DFT results

| formula | symmetry | case | functional | result |
|---|---|---|---|---|
| GeSi5 | Imm2 | at 2 GPa | r2SCAN | lattice constant a 3.846 Å; lattice constant b 11.53 Å; lattice constant c 5.434 Å; density 2.936 g/cm³; mean distance to the nearest neighbour 2.344 Å; shortest distance from Ge to its first shell of neighbours 2.375 Å |
| Sc₃CoAl₃Ge₂ | #189 | - | r2SCAN | lattice constant a 6.630 Å; lattice constant c 3.966 Å; density 4.619 g/cm³; mean distance to the nearest neighbour 2.583 Å; shortest distance from Al to its first shell of neighbours 2.509 Å; longest distance from Al to its first shell of neighbours 2.663 Å |
| CoNiB2 | Pmn21 | - | r2SCAN | lattice constant a 2.968 Å; lattice constant b 5.383 Å; lattice constant c 3.879 Å; density 7.463 g/cm³; mean distance to the nearest neighbour 1.943 Å |
| V2Rh3 | Immm | at 12 GPa | r2SCAN | lattice constant a 2.686 Å; lattice constant b 3.521 Å; lattice constant c 13.71 Å; density 10.52 g/cm³; mean distance to the nearest neighbour 2.551 Å; shortest distance from V to its first shell of neighbours 2.528 Å |
| In₃Ga₃Sb₂P₄ | #8 | - | r2SCAN | lattice constant a 15.59 Å; lattice constant b 4.152 Å; lattice constant c 9.834 Å; density 4.989 g/cm³; mean distance to the nearest neighbour 2.473 Å; β of the conventional cell 105.6 ° |
| MgSnBr₆ | #148 | -3% biaxial strain in the (0001) plane | r2SCAN | lattice constant a 6.450 Å; lattice constant c 18.46 Å; density 4.662 g/cm³; mean distance to the nearest neighbour 2.638 Å; shortest distance from Sn to its first shell of neighbours 2.632 Å; longest distance from Sn to its first shell of neighbours 2.632 Å |
| AlSiP | #160 | - | r2SCAN | lattice constant a 3.852 Å; lattice constant c 28.66 Å; density 2.328 g/cm³; mean distance to the nearest neighbour 2.335 Å |
| In₆P₄SbAs | #8 | -3% biaxial strain in the (010) plane | r2SCAN | lattice constant a 21.55 Å; lattice constant b 4.375 Å; lattice constant c 7.188 Å; density 5.246 g/cm³; mean distance to the nearest neighbour 2.546 Å; shortest distance from Sb to its first shell of neighbours 2.712 Å |